compound  symmetry  case  functional  r_min(Ti–As), charge state q = +1 [Å]  distance of the Ti atom from the lattice site, charge +1 [Å]  r_min(Ti–As), charge state q = -1 [Å]  distance of the Ti atom from the lattice site, charge -1 [Å]
luzonite Ga0.75Al0.25As  P-43m  substitutional Ti impurity at the Ga site (TiGa), ordered alloy  DD-RSH-CAM  2.46  0.02  2.56  0.01